According to PBEsol, Ta₄AlC₂As [P6̄m2, #187] has a stiffness matrix element C33 of 331.6 GPa, a stiffness matrix element C44 of 175.8 GPa, a ν_VRH of 0.251, a polycrystalline P-wave velocity of 5.539 km s⁻¹, a transverse acoustic velocity vT in polycrystalline form of 3.194 km s⁻¹ and an elastic Debye temperature θD of 437.4 K.
According to LDA, Zn₂OS [I4̄2d, #122] has a bulk modulus K of 117 GPa.